Simulation summary

rMS-RPBEl predicts that scandium cobalt iron germanide (ScCoFeGe₂) [I-4m2] (-2.25% biaxial strain in the (001) plane) has a calculated band gap of 0.00 eV.

LDA gives Se₂TaTe₂W [P3m1] (+1% biaxial strain in the (0001) plane, other dimensions held) a density of electronic states g(E) within roughly 0.2 eV on either side of the Fermi level of 0.513 states/eV per atom.

r2SCAN gives strontium scandium nickel arsenide (SrScNiAs₂) [I-4m2] a density of electronic states g(E) within roughly 0.2 eV on either side of the Fermi level of 0.642 states/eV per atom.

r²SCAN+rVV10 gives Sc2S2BrI [Pmm2] a hole effective mass (harmonic mean over directions) of 0.476 mₑ.

HSE06 predicts that AlC₂Ta₃ MAX phase has a calculated band gap of 0.00 eV.

r2SCAN predicts that sodium yttrium oxide (NaYO₂) [P6₃/mmc] (+1% uniaxial strain along [11-20]) has a minimum optical phonon frequency ω_min at the Γ point (imaginary modes negative) of 33.75 cm^-1, a mean electronic dielectric constant ε∞ of 3.335 and a long-wavelength refractive index n∞ averaged over polarisation directions of 1.826.

HSE06 predicts that sodium gold oxide (NaAuO₂) [C2/m] has a lattice parameter a of 6.678 angstrom, a b lattice parameter of 3.003 angstrom, a cell length c of 6.193 angstrom, a volumetric mass density of 7.680 g/cm^3, an average nearest-neighbour interatomic distance of 2.109 angstrom and a β (conventional cell) of 118.7 °.

PET-OMAD-S (machine-learned potential) predicts that C₂Mo₃P [R32] has a heat of formation of -0.19 eV per atom.

PET-MAD-S 1.6 (machine-learned potential) predicts that Pd₂Cu₃In intermetallic [P-62m] has a heat of formation of -0.19 eV per atom.

PET-OMat-S (machine-learned potential) gives ScAg₄ intermetallic [I4/m] a highest Γ-point phonon frequency of the simulation cell of 211.0 cm^-1.

optB88-vdW predicts that Ga₂Na₂O₂SSe [Pm] (-1% biaxial strain in the (001) plane) has a calculated band gap of 2.30 eV.

r²SCAN+rVV10 predicts that Ti₄PdHg intermetallic [P4/mmm] has a heat of formation of -0.30 eV per atom.

r2SCAN gives MgCdZnTe3 [P63mc] a heat of formation of -0.71 eV per atom.

r2SCAN gives lead molybdenum fluoride (PbMoF₆) [R-3m] (on the lattice of BaMoF6) (remark: doubtful: the run may have ended in a false, metastable or unconverged electronic or spin state) a density of electronic states g(E) within roughly 0.2 eV on either side of the Fermi level of 0.757 states/eV per atom.

PET-OMAD-S (machine-learned potential) gives Zr₂TaRu₆Sn₃ intermetallic [Cmmm] (remark: doubtful: the cell is unstable against strain in DFT) a bulk modulus of 200 GPa.

HSE06 gives calcium gallium bismuth oxide (CaGa₂Bi₂O₇) [R32] a calculated smallest direct gap of 4.541 eV.

Hartree-Fock predicts that calcium titanium tin oxide (Ca₂Ti₂SnO₈) [C2/m] has a bulk modulus of 146 GPa.

MACE-MPA-0 (machine-learned potential) predicts that ScNiZn₄ intermetallic [P-6m2] has an elastic stiffness constant C44 of 57.74 GPa, a Poisson's ratio (Voigt–Reuss–Hill average) of 0.258, a polycrystalline longitudinal sound velocity of 5.212 km s⁻¹, a polycrystalline transverse sound velocity of 2.975 km s⁻¹ and a θD from elastic constants of 398.3 K.

HSE06 gives W2TaAl3 [Cmmm] a θD from elastic constants of 367.0 K.

optB86b-vdW gives GeO₄Sc₂ [R-3m] a density of electronic states g(E) within roughly 0.2 eV on either side of the Fermi level of 0.309 states/eV per atom.

PBEsol predicts that MnNi₅ intermetallic [Cmmm] has a bulk modulus of 209 GPa.

WC gives CaLaNS [R3m] a calculated band gap of 1.83 eV.

HSE06 gives HfAl₂ intermetallic [P6/mmm] a calculated band gap of 0.00 eV.

r2SCAN gives Br₂F₂K₂Ni [C2/m] a heat of formation of -2.11 eV per atom.